Crystal & Space group & Case & Theory & Remark & Result \\
\hline
BaYPb & I4/mmm, #139 & - & PET-MAD-S 1.6 (machine-learned potential) & - & lowest zone-center optical phonon frequency (negative if imaginary) 49.71 cm-1 \\
Ir2Al3 & I4/mmm, #139 & - & TM & - & DOS within ~0.2 eV of E_F 0.626 states/eV per atom \\
V2Au3Zn & P4/mmm, #123 & - & r2SCAN & - & net magnetization 0.00 Bohr magnetons per atom \\
ordered Cd0.8Zn0.2O & R3m, #160 & under 8 GPa pressure & AK13 & - & median optical transition energy 6.257 eV \\
SrZrTeO6 & P312, #149 & under 6 GPa pressure & HSE06 & - & calculated lowest direct band-gap energy E_dir 4.804 eV; median optical transition energy 11.57 eV \\
IrInS4 & P2/m & - & r2SCAN & - & electron effective mass m* 0.41 mₑ \\
Pb4SSeTe2 & Fmmm, #69 & - & HSE06 & - & crystallographic density D_x 7.943 g/cm3; nearest-neighbor distance averaged over all atoms 3.086 angstrom; unit cell dimension a 8.867 angstrom; unit-cell parameter b 12.64 angstrom; length of lattice vector c 17.82 angstrom \\
Zr5Ru4In & P4/mmm, #123 & under uniaxial strain of -2.4% in the [100] direction & HSE06 & doubtful & DOS within ~0.2 eV of E_F 0.388 states/eV per atom; elastic strain energy 8.368 meV atom⁻¹ \\
MAX-phase Ta2GaC & - & - & PBEsol & - & mean atomic volume 14.0 A^3/atom \\
IrPtNi4Si6 & Pmm2 & - & HLE17 & - & DOS within ~0.4 eV of E_F 0.268 states/eV per atom \\
thoreaulite (Ta2SnO6) & - & -1.5% equibiaxial strain in (010) & DD-RSH-CAM & - & calculated lowest direct band-gap energy E_dir 3.520 eV \\
C2HgN2Se2 & C2/m, #12 & under 1 GPa pressure & rev-vdW-DF2 & - & harmonic mean of the directional hole effective masses 0.877 mₑ \\
Cu3Co5 & Pmm2 & - & BEEF-vdW & doubtful: it includes the strain energy of another functional's geometry & E_form 0.16 eV atom⁻¹ \\
C6H8As2 & P21/c, #14 & under 4 GPa pressure & r2SCAN+D3(BJ) & - & unit cell dimension a 5.107 angstrom; unit-cell parameter b 4.823 angstrom; length of lattice vector c 12.27 angstrom; crystallographic density D_x 2.714 g/cm3; nearest-neighbor distance averaged over all atoms 1.221 angstrom; min. H–1NN distance 1.086 angstrom \\
MgTaAu6 & P4/mmm, #123 & +1.2% equibiaxial strain in (100) & r2SCAN & - & calculated electronic band gap 0.00 eV \\
SrLaRu2Ge2 & P4mm, #99 & - & r2SCAN & - & DOS within ~0.2 eV of E_F 0.693 states/eV per atom \\
TiCo4Pt & F-43m, #216 & under biaxial strain of -1.5% in the (111) plane, other dimensions fixed & r2SCAN+rVV10 & doubtful & calculated electronic band gap 0.00 eV \\
CH3Cl & P21/c, #14 & under 4 GPa pressure & LDA & - & harmonic mean of the directional hole effective masses 1.385 mₑ \\
Pt7Pd2 & P-62m, #189 & - & PET-OMat-S (machine-learned potential) & - & shear modulus (VRH average) 22.93 GPa; E_VRH 66.47 GPa; stiffness matrix element C11 270.3 GPa; stiffness matrix element C12 224.4 GPa; stiffness matrix element C13 151.4 GPa; stiffness matrix element C33 371.6 GPa \\
Y4AsN2Se & P2/m, #10 & - & r2SCAN & - & bulk modulus B 116 GPa \\
Ga2InPAs2 & Imm2, #44 & - & rSCAN & doubtful: it includes the strain energy of another functional's geometry & E_form -0.44 eV atom⁻¹ \\
Al5GaN5As & P1, #1 & - & RS-DDH+SOC & - & calculated lowest direct band-gap energy E_dir 2.252 eV \\
IrAl8 & I4/mmm, #139 & - & rev-vdW-DF2 & - & DOS within ~0.2 eV of E_F 0.437 states/eV per atom \\
ordered MgSb0.5As1.5 & Cmc21, #36 & under 0.5 GPa pressure & mTASK & - & calculated electronic band gap 1.37 eV \\
HfSnMo2O10 & P-1, #2 & - & MACE-MPA-0 (machine-learned potential) & without LO-TO splitting & highest Γ-point phonon frequency 906 cm-1 \\
Hf2PtS4Se2 & Cm, #8 & - & rev-vdW-DF2 & - & E_form -1.16 eV atom⁻¹ \\
Hf2TaSe4Te2 & C2/m, #12 & applied [010]–[001] shear of +0.75% & r2SCAN+D3(BJ) & - & nearest-neighbor distance averaged over all atoms 2.664 angstrom; min. Se–1NN distance 2.621 angstrom; longest Se–neighbour distance in the first coordination sphere 2.699 angstrom \\
CrIr7 & Fm-3m & +1.5% biaxial strain in the (111) plane & r2SCAN & - & DOS within ~0.2 eV of E_F 0.799 states/eV per atom; spin polarization near E_F 19.23 %; largest local spin magnetic moment μ_spin 2.789 μ_B; M_orb for the most magnetic atomic species 0.056 μ_B; elastic strain energy 14.76 meV atom⁻¹; direction-averaged in-plane stress σ_ip (positive for tension) 10.70 GPa \\
NpTeO5 & - & atomically thin sheet & PBEsol & - & conduction band minimum below the vacuum level 5.53 eV \\
CuSn2Sb3 & Cm, #8 & +1% equibiaxial strain in (001) & r2SCAN & - & DOS within ~0.4 eV of E_F 0.199 states/eV per atom; elastic strain energy 1.833 meV atom⁻¹; direction-averaged in-plane stress σ_ip (positive for tension) 0.968 GPa \\
Ac2NOCl & P3m1, #156 & - & SG4 & - & harmonic mean of the directional hole effective masses 4.229 mₑ; shear modulus (VRH average) 28.41 GPa; E_VRH 74.21 GPa; stiffness matrix element C11 125.1 GPa; stiffness matrix element C12 73.44 GPa \\
Zr3Ni4Ge4 & Immm & +3% shear strain between [100] and [010] & PBEsol & - & DOS within ~0.4 eV of E_F 0.440 states/eV per atom; elastic strain energy 4.890 meV atom⁻¹; shear stress 3.547 GPa \\